{"compound": "In2Ga4N5As", "space_group": "P3", "method": "r²SCAN", "a-axis length [Å]": 5.957, "lattice parameter c [Å]": 5.531}
{"compound": "tantalum rhenium sulfide TaReS4", "space_group": "P1", "method": "r2SCAN+D3(BJ)", "a-axis length [Å]": 7.854, "lattice parameter b [Å]": 9.228, "lattice parameter c [Å]": 10.30}
{"compound": "SnNb2MoS8", "space_group": "P3m1", "method": "rVV10", "a-axis length [Å]": 3.406, "lattice parameter c [Å]": 24.41}
{"compound": "Nb3Ir", "space_group": "Pm-3n", "system": "Cd substituting for Nb, 1 in 24", "method": "r²SCAN", "a-axis length [Å]": 5.151, "average bond length at the dopant site (14 nearest neighbors) [Å]": 3.009, "per-atom volume change ΔV/V0 [%]": 0.065}
{"compound": "GeS2", "space_group": "P4_2/nmc", "system": "Pt substituting for Ge, 1 in every 8 substituted", "method": "r2SCAN+D3(BJ)", "a-axis length [Å]": 3.460, "lattice parameter c [Å]": 10.87, "average bond length at the dopant site (4 nearest neighbors) [Å]": 2.273, "per-atom volume change ΔV/V0 [%]": -1.797}
{"compound": "zirconium titanium tin sulfide ZrTi2SnS8", "space_group": "P2/m", "method": "r2SCAN+D3(BJ)", "a-axis length [Å]": 6.147, "lattice parameter b [Å]": 3.545, "lattice parameter c [Å]": 11.63}
{"compound": "K2YSbS4", "space_group": "P2/m", "method": "r²SCAN", "a-axis length [Å]": 7.051, "lattice parameter b [Å]": 4.041, "lattice parameter c [Å]": 7.658}
{"compound": "intermetallic FePt2Cu", "space_group": "Pmmm", "system": "Ru substituting for Fe, 1 in every 8 substituted", "method": "PBEsol", "a-axis length [Å]": 3.595, "lattice parameter b [Å]": 3.863, "lattice parameter c [Å]": 3.878, "average bond length at the dopant site (12 nearest neighbors) [Å]": 2.685, "per-atom volume change ΔV/V0 [%]": 0.468}
{"compound": "ordered CuGa0.5Al0.5SSe", "space_group": "C2", "system": "Hg substituting for Cu (site 2 of 2), 1 in every 10 substituted", "method": "r²SCAN", "a-axis length [Å]": 7.834, "lattice parameter b [Å]": 10.83, "lattice parameter c [Å]": 5.495, "average bond length at the dopant site (4 nearest neighbors) [Å]": 2.717, "per-atom volume change ΔV/V0 [%]": 2.691}
{"compound": "calcium copper zinc germanide Ca2CuZn4Ge3", "space_group": "P-4m2", "method": "r²SCAN", "a-axis length [Å]": 4.115, "lattice parameter c [Å]": 10.76}
{"compound": "K3HWOS4", "space_group": "Pmn21", "method": "HSE06", "a-axis length [Å]": 9.697, "lattice parameter b [Å]": 6.471, "lattice parameter c [Å]": 8.242}
{"compound": "intermetallic MoPtPd", "system": "slab cut parallel to the (110) plane, around 11 Å in thickness, indices relative to the ordered structure's axes", "method": "PBEsol", "a-axis length [Å]": 4.782, "lattice parameter b [Å]": 8.206, "average nearest-neighbor distance [Å]": 2.652, "separation of the outermost nuclei along the surface normal [Å]": 9.089}